Task: estimate the r2SCAN+rVV10 result for triclinic Cs₂InBSe₆ [P1, triclinic].
Answer: total magnetic moment per atom 0.00 μB/atom